| Compound | Theory | Remark | Result |
|---|---|---|---|
| Pt2B(10-10) (P63/mmc)/Sr2Sn(001) (Pnma) stack | r2SCAN+rVV10 | this method failed a lab check: work of separation | work of separation 2.10 J m⁻² |
| amorphous Hf0.6Si0.4O2/InP interface | r²SCAN | a learned potential made the glass; this method failed its lab check | density of the insulating layer 5.675 g cm⁻³; ε∞ of the gate dielectric 3.046 |
| Fd-3m HfMo2(111) on C2/c Y2GeO5(20-1) | r2SCAN+rVV10 with HSE06 band edges | this method failed a lab check: a barrier's change between two metals on one substrate | electron barrier height 1.49 eV; hole barrier height 4.37 eV |
| SiC(110) (F-43m)/Y2O3(110) (Ia-3) stack | r2SCAN+rVV10 | - | work of separation 1.85 J m⁻²; minimum distance across the interface d_min 1.68 Å; interface dipole potential step ΔV 3.08 eV |
| Pm-3m LaZn(111) on R-3c InF3(0001) | r2SCAN+rVV10 | this method failed a lab check: work of separation | work of separation 3.00 J m⁻² |
| AlB2(10-11) (P6/mmm)/AgLaOS(102) (P4/nmm) stack | r2SCAN+rVV10 | - | minimum distance across the interface d_min 1.55 Å; interface dipole potential step ΔV 1.32 eV |
| HfW2(110) (Fd-3m) on an Y2O3(110) (Ia-3) substrate | r2SCAN+rVV10 with HSE06 band edges | this method failed a lab check: a barrier's change between two metals on one substrate | electron barrier height 1.40 eV; hole barrier height 4.28 eV |
| P-4m2 AlGaAs2(112) [zincblende (110)] on P-4m2 InGaAs2(112) [zincblende (110)], fit 2 | r2SCAN+rVV10 with dielectric-dependent hybrid r2SCAN band edges | not checked against measurements | Ev(film) - Ev(substrate) -0.45 eV; Ec(film) - Ec(substrate) 0.82 eV |